DFT results

With PBEsol, we obtain for a sheet of Bi3SbTe6 (+0.5% biaxial strain in its plane) a mean nearest-neighbour (NN) spacing of 3.047 Å, a thickness excluding van der Waals radii of 7.449 Å, a shortest Sb nearest-neighbour distance of 2.955 Å and a maximum distance from Sb to its first-shell neighbors of 3.193 Å.
With PBEsol, we obtain for rhombohedral LiCoOSe (R3m, #160) (under 4.5 GPa) a volume strain εV of -7.117 %.
With r2SCAN, we obtain for cubic In₃AlP₄ (P4̄3m, #215) (ε_biax = +2.4% in the (001) plane, all other strains zero) a mh* (harmonic average over directions) of 0.227 m_e, an elastic strain energy of 13.58 meV/atom and an average in-plane stress (σxx + σyy)/2 (tensile > 0) of 3.542 GPa.
Calculations on monoclinic Hf₂Zr₃N₅ (C2/m, #12) (+2.4% isotropic strain within the (010) plane) with optB88-vdW yield a near-Fermi-level density of states (DOS, window half-width ≈ 0.2 eV) of 0.321 states/eV per atom.